Calculated properties

Q: What does rev-vdW-DF2 give for CNNbTa (#156)?
A: The density of states within about 0.4 eV of the Fermi level is 0.377 states/eV per atom.

Task: estimate the PBEsol+DMFT result for Cr substituting for Bi in Ba2BiTaO6 (C2/m) (1 in 4).
Answer: largest lasting moment of a d shell in the paramagnet 2.960 μB and largest instantaneous moment of a d shell 3.089 μB

Q: What does GGA-PBEsol give for BaBr2O6 (110) (#15) (film thickness 12.3 Å)?
A: The surface energy is 0.25 J/m².

Task: estimate the r2SCAN+SOC result for the (100) surface of YbRu2Ge2 (I4/mmm) (8.4 Å film).
Answer: work function 4.34 eV